Hg3(AsO4)Br (P2_13) by r2SCAN shifted to the HSE06 gap => direct optical absorption onset E_onset at 10 μm⁻¹ 3.18 eV, optical absorption coefficient for vertical transitions at a wavelength of 589 nm 0.00 per μm, ideal solar cell efficiency for a 0.5 μm thick absorber with direct absorption only 3.4 %
Be3Mn4Si3O12Te (P-43n) by r2SCAN+U shifted to the HSE06 gap => direct optical absorption onset E_onset at 10 μm⁻¹ 5.16 eV, optical absorption coefficient for vertical transitions at a wavelength of 589 nm 0.00 per μm, ideal solar cell efficiency for a 0.5 μm thick absorber with direct absorption only 0.0 %
AlPuF6 (Fm-3m) by r2SCAN shifted to the HSE06 gap => direct optical absorption onset E_onset at 10 μm⁻¹ 7.14 eV, optical absorption coefficient for vertical transitions at a wavelength of 589 nm 0.00 per μm, ideal solar cell efficiency for a 0.5 μm thick absorber with direct absorption only 0.0 %
B2 cesium iodide by r2SCAN+rVV10 shifted to the HSE06 gap => direct optical absorption onset E_onset at 10 μm⁻¹ 5.32 eV, optical absorption coefficient for vertical transitions at a wavelength of 589 nm 0.00 per μm, ideal solar cell efficiency for a 0.5 μm thick absorber with direct absorption only 0.0 %
Rb2LiYAt6 (Fm-3m) by r2SCAN shifted to the HSE06 gap with spin–orbit coupling => direct optical absorption onset E_onset at 10 μm⁻¹ 3.05 eV, optical absorption coefficient for vertical transitions at a wavelength of 589 nm 0.00 per μm, ideal solar cell efficiency for a 0.5 μm thick absorber with direct absorption only 6.3 %
Rb4SrU3O12 (Im-3m) by r2SCAN shifted to the HSE06 gap => direct optical absorption onset E_onset at 10 μm⁻¹ 4.26 eV, optical absorption coefficient for vertical transitions at a wavelength of 589 nm 0.00 per μm, ideal solar cell efficiency for a 0.5 μm thick absorber with direct absorption only 0.0 %
Rb2MgSnCl6 (Fm-3m) by r2SCAN+rVV10 shifted to the HSE06 gap => direct optical absorption onset E_onset at 10 μm⁻¹ 4.30 eV, optical absorption coefficient for vertical transitions at a wavelength of 589 nm 0.00 per μm, ideal solar cell efficiency for a 0.5 μm thick absorber with direct absorption only 0.0 %
Na6(SO4)2IF (Fm-3m) by r2SCAN shifted to the HSE06 gap => direct optical absorption onset E_onset at 10 μm⁻¹ 8.06 eV, optical absorption coefficient for vertical transitions at a wavelength of 589 nm 0.00 per μm, ideal solar cell efficiency for a 0.5 μm thick absorber with direct absorption only 0.0 %
BiTiTeO6 (P-31c) by r2SCAN shifted to the HSE06 gap => direct optical absorption onset E_onset at 10 μm⁻¹ 0.97 eV, optical absorption coefficient for vertical transitions at a wavelength of 589 nm 48 per μm, ideal solar cell efficiency for a 0.5 μm thick absorber with direct absorption only 12.2 %
Ra2FePuO6 (Fm-3m) by r2SCAN+U shifted to the HSE06 gap => direct optical absorption onset E_onset at 10 μm⁻¹ 3.89 eV, optical absorption coefficient for vertical transitions at a wavelength of 589 nm 0.00 per μm, ideal solar cell efficiency for a 0.5 μm thick absorber with direct absorption only 3.5 %
Lu2O3 (Ia-3) by r2SCAN shifted to the HSE06 gap => direct optical absorption onset E_onset at 10 μm⁻¹ 6.58 eV, optical absorption coefficient for vertical transitions at a wavelength of 589 nm 0.00 per μm, ideal solar cell efficiency for a 0.5 μm thick absorber with direct absorption only 0.0 %
Cs2BaPbF6 (Fm-3m) by r2SCAN shifted to the HSE06 gap => direct optical absorption onset E_onset at 10 μm⁻¹ 6.09 eV, optical absorption coefficient for vertical transitions at a wavelength of 589 nm 0.00 per μm, ideal solar cell efficiency for a 0.5 μm thick absorber with direct absorption only 0.0 %
Lu2V2O7 (P1) by r2SCAN+U shifted to the HSE06 gap => direct optical absorption onset E_onset at 10 μm⁻¹ 1.84 eV, ideal solar cell efficiency for a 0.5 μm thick absorber with direct absorption only 23.1 %
Ho2O3 (Ia-3) by r2SCAN shifted to the HSE06 gap => direct optical absorption onset E_onset at 10 μm⁻¹ 6.46 eV, optical absorption coefficient for vertical transitions at a wavelength of 589 nm 0.00 per μm, ideal solar cell efficiency for a 0.5 μm thick absorber with direct absorption only 0.0 %